Calculated properties

Q: What does DFT (PBEsol) give for MgHg3Se3Te in P3m1 (+3% biaxial strain in the (11-20) plane, other dimensions held)?
A: The energy relative to the unstrained structure is 15.92 meV per atom and the mean in-plane stress (negative in compression) is 2.731 GPa.

Task: estimate the rigid-ion Morse (force field) result for rutile germanium oxide (+1% strain along [100], no Poisson relaxation).
Answer: energy relative to the unstrained structure 1.249 meV per atom and σ$_{uniaxial}$ (tensile > 0) 4.213 GPa

Q: What does DFT (PBEsol) give for B7N4P3 in I-4m2 (+3% uniaxial strain along [100])?
A: The energy relative to the unstrained structure is 11.05 meV per atom and the σ$_{uniaxial}$ (tensile > 0) is 14.44 GPa.

Task: estimate the DFT (PBEsol) result for simple cubic elemental silicon ((001) biaxial strain, ε = +2.25%) (remark: doubtful: the k-mesh, or the interpolation on it, may be too coarse).
Answer: energy relative to the unstrained structure 14.86 meV per atom and mean in-plane stress (negative in compression) 5.596 GPa

Q: What does DFT (PBEsol) give for Mg6SeS2Te3 in P31m (+1% biaxial strain in the (0001) plane, other dimensions held)?
A: The energy relative to the unstrained structure is 1.658 meV per atom and the mean in-plane stress (negative in compression) is 0.948 GPa.

Task: estimate the DFT (PBEsol) result for stannite SnHgCu$_{2}$Te$_{4}$ (+2.4% strain along [001], no Poisson relaxation).
Answer: energy relative to the unstrained structure 3.317 meV per atom and σ$_{uniaxial}$ (tensile > 0) 1.565 GPa

Task: estimate the Stillinger-Weber (force field) result for Zn4SSe3 in Amm2 (-0.5% uniaxial strain along [010]).
Answer: energy relative to the unstrained structure 0.151 meV per atom and σ$_{uniaxial}$ (tensile > 0) -0.475 GPa

Task: estimate the EAM (force field) result for NiPt$_{2}$Pd$_{3}$Fe$_{2}$ in Amm2 (-4.5% strain along [010], no Poisson relaxation).
Answer: energy relative to the unstrained structure 29.39 meV per atom and σ$_{uniaxial}$ (tensile > 0) -16.40 GPa

Task: estimate the EAM (force field) result for Co$_{8}$Fe in I4/mmm (uniaxial [100] strain of -2%).
Answer: energy relative to the unstrained structure 2.222 meV per atom and σ$_{uniaxial}$ (tensile > 0) -3.811 GPa

Task: estimate the PET-OMat-S (machine-learned potential) result for MoCu2B4 in Immm (+0.75% uniaxial strain along [010]).
Answer: energy relative to the unstrained structure 0.386 meV per atom and σ$_{uniaxial}$ (tensile > 0) 1.800 GPa

Task: estimate the MACE-MPA-0 (machine-learned potential) result for FeLuGe$_{2}$ in Cmcm ((001) biaxial strain, ε = -1.5%).
Answer: energy relative to the unstrained structure 1.413 meV per atom and mean in-plane stress (negative in compression) -0.757 GPa

Q: What does DFT (PBEsol) give for Lu$_{2}$Ba$_{2}$O$_{5}$ in Ima2 ((100) biaxial strain, ε = +0.75%)?
A: The energy relative to the unstrained structure is 0.783 meV per atom and the mean in-plane stress (negative in compression) is 1.150 GPa.

Task: estimate the hybrid DFT (HSE06) result for SnCu$_{2}$Te$_{3}$ in Imm2 (biaxially strained by +1.5% in the (010) plane, cell otherwise fixed).
Answer: energy relative to the unstrained structure 4.478 meV per atom and mean in-plane stress (negative in compression) 1.590 GPa

Q: What does MACE-MPA-0 (machine-learned potential) give for Co$_{5}$Cu in Cmmm (biaxially strained by +2.25% in the (100) plane, cell otherwise fixed)?
A: The energy relative to the unstrained structure is 13.20 meV per atom and the mean in-plane stress (negative in compression) is 7.975 GPa.

Q: What does r²SCAN+D3(BJ)-ATM give for C7H6ClN3O4S2 in P1 (+1% biaxial strain in the (001) plane)?
A: The energy relative to the unstrained structure is 0.167 meV per atom and the mean in-plane stress (negative in compression) is 0.215 GPa.

Q: What does SevenNet-l3i5 (machine-learned potential) give for WMoTa$_{2}$Si$_{2}$C$_{6}$ in Cm (biaxially strained by +2.4% in the (001) plane, cell otherwise fixed)?
A: The energy relative to the unstrained structure is 19.95 meV per atom and the mean in-plane stress (negative in compression) is 10.22 GPa.

Task: estimate the PET-OMat-S (machine-learned potential) result for GaAl$_{3}$O$_{4}$ in C2 ((001) biaxial strain, ε = -2%).
Answer: energy relative to the unstrained structure 10.25 meV per atom and mean in-plane stress (negative in compression) -6.330 GPa

Task: estimate the bond-order (force field) result for Cd3Zn2Te5 in Cm (-1.6% biaxial strain in the (100) plane).
Answer: energy relative to the unstrained structure 3.810 meV per atom and mean in-plane stress (negative in compression) -1.223 GPa

Q: What does DFT (PBEsol) give for ZrSnS4 in P-4m2 (-2% uniaxial strain along [001])?
A: The energy relative to the unstrained structure is 1.382 meV per atom and the σ$_{uniaxial}$ (tensile > 0) is -0.918 GPa.

Q: What does PET-OMAD-S+D3(BJ) (machine-learned potential) give for marcasite iron disulphide (+2.4% strain along [010], no Poisson relaxation)?
A: The energy relative to the unstrained structure is 9.332 meV per atom and the σ$_{uniaxial}$ (tensile > 0) is 9.703 GPa.

Q: What does MEAM (force field) give for V2Pt3 in Immm (+1.5% biaxial strain in the (100) plane)?
A: The energy relative to the unstrained structure is 9.178 meV per atom and the mean in-plane stress (negative in compression) is 6.195 GPa.

Q: What does PET-OMat-S (machine-learned potential) give for ZnHg$_{5}$S$_{2}$Te$_{4}$ in P3m1 (+2% strain along [1-100], no Poisson relaxation)?
A: The energy relative to the unstrained structure is 2.444 meV per atom and the σ$_{uniaxial}$ (tensile > 0) is 1.165 GPa.

Task: estimate the TPSS result for hcp elemental magnesium in P6$_{3}$/mmc ((0001) biaxial strain, ε = +1%) (remark: doubtful: the k-mesh, or the interpolation on it, may be too coarse).
Answer: energy relative to the unstrained structure 0.816 meV per atom and mean in-plane stress (negative in compression) 0.687 GPa

Q: What does SCAN give for antimony tritelluride in R-3c (uniaxial [1-100] strain of +2%)?
A: The energy relative to the unstrained structure is 0.198 meV per atom and the σ$_{uniaxial}$ (tensile > 0) is 0.282 GPa.

Q: What does DFT (PBEsol) give for Bi$_{4}$Hf$_{5}$ in I4/m ((001) biaxial strain, ε = +1.6%) (remark: doubtful)?
A: The energy relative to the unstrained structure is 3.760 meV per atom.

Q: What does MACE-MPA-0 (machine-learned potential) give for Hf$_{3}$Sr$_{4}$O$_{10}$ in I4/mmm ((110) biaxial strain, ε = +1%)?
A: The energy relative to the unstrained structure is 2.434 meV per atom and the mean in-plane stress (negative in compression) is 2.609 GPa.

Q: What does DFT (PBEsol) give for K3TeO3F3 in R3 (-1.5% biaxial strain in the (0001) plane)?
A: The energy relative to the unstrained structure is 1.839 meV per atom and the mean in-plane stress (negative in compression) is -1.005 GPa.

Task: estimate the SevenNet-l3i5 (machine-learned potential) result for Ga$_{3}$FeSc$_{3}$Ge$_{2}$ in P-62m ((10-10) biaxial strain, ε = -2%).
Answer: energy relative to the unstrained structure 5.889 meV per atom and mean in-plane stress (negative in compression) -2.784 GPa

Task: estimate the PET-OMat-S (machine-learned potential) result for lanthanum lutetium oxide in P3m1 ((11-20) biaxial strain, ε = -0.8%).
Answer: energy relative to the unstrained structure 0.822 meV per atom and mean in-plane stress (negative in compression) -1.109 GPa

Task: estimate the PET-OMat-S (machine-learned potential) result for Ni2SiO4 in Fd-3m (-1% uniaxial strain along [111]).
Answer: energy relative to the unstrained structure 0.803 meV per atom and σ$_{uniaxial}$ (tensile > 0) -2.659 GPa

Task: estimate the DFT (LDA) result for wurtzite indium monoarsenide in P6$_{3}$mc ((10-10) biaxial strain, ε = +0.8%).
Answer: energy relative to the unstrained structure 1.087 meV per atom and mean in-plane stress (negative in compression) 0.848 GPa

Q: What does MACE-MPA-0 (machine-learned potential) give for InWO$_{4}$ in Cmmm (uniaxial [010] strain of -1%) (remark: doubtful: it relaxed to a cell whose proportions differ from the given one's by over 8%)?
A: The energy relative to the unstrained structure is 0.914 meV per atom and the σ$_{uniaxial}$ (tensile > 0) is -2.335 GPa.